DFT results

cubic MnCoCuAl (#216) by MACE-MPA-0 (machine-learned potential) => energy of mixing from MnCo2Al and MnCu2Al in the Fm-3m structure 45.77 meV/atom